First-principles data

| compound | space group | system | theory | remark | energy of formation [eV] |
|---|---|---|---|---|---|
| hexagonal Mg3Rh2RuSn3 | P-62m | Mg_i^0 center, 27-atom host supercell, chemical potentials taken from the elemental phases | r2SCAN+SOC | doubtful: it includes the strain energy of another functional's geometry | 1.6 |
| BaPdGe2 | R-3m | neutral Ge vacancy, 52-atom cell, from the pure elements | HSE06 | doubtful: it includes the strain energy of another functional's geometry | 1.3 |
| tetragonal MgPtZr2 | P4mm | V_Zr^0 center (13-fold site), 32-atom host supercell, chemical potentials taken from the elemental phases | PET-MAD-S 1.6 (machine-learned potential) | - | 3.1 |
| triclinic Mo3S3Se2Te | P1 | O_i^0 center, 36-atom host supercell, chemical potentials taken from the elemental phases | r2SCAN+D3(BJ) | - | 1.2 |
| rhombohedral Cd4Mg2Se7Zn | R3m | V_Se^0 center (site 4 of 7), 42-atom host supercell, chemical potentials taken from the elemental phases | vdW-DF-C09 | doubtful: it includes the strain energy of another functional's geometry | 2.9 |
| tetragonal Pd12SbSc3 | P4/mmm | V_Pd^0 center (site 2 of 5), 32-atom host supercell, chemical potentials taken from the elemental phases | r2SCAN | - | 0.9 |
| monoclinic AlBGaN3 | Cc | Al_N^0 center (site 1 of 3), 36-atom host supercell, chemical potentials taken from the elemental phases | r2SCAN+rVV10 | doubtful: it includes the strain energy of another functional's geometry | 9.5 |
| KNaWO2F4 | P4/nmm | neutral W-on-Na antisite, 36-atom cell, from the pure elements | HSE06 | doubtful: it includes the strain energy of another functional's geometry | 3.4 |
| hexagonal Fe6GeMn | P-6m2 | Ge_Fe^0 center (site 2 of 2), 24-atom host supercell, chemical potentials taken from the elemental phases | PBEsol | doubtful | 0.1 |
| cubic Cr2Te4Zn | Fd-3m | V_Cr^0 center, 28-atom host supercell, chemical potentials taken from the elemental phases | PBEsol | - | 1.3 |
| hexagonal CNNbTa | P6_3mc | Nb_Ta^0 center, 32-atom host supercell, chemical potentials taken from the elemental phases | TM | doubtful: it includes the strain energy of another functional's geometry | -0.1 |
| tetragonal Zn3Zr2 | P4/mbm | V_Zr^0 center, 30-site supercell, μ_Zr at the Zr-rich limit | r2SCAN | - | 3.6 |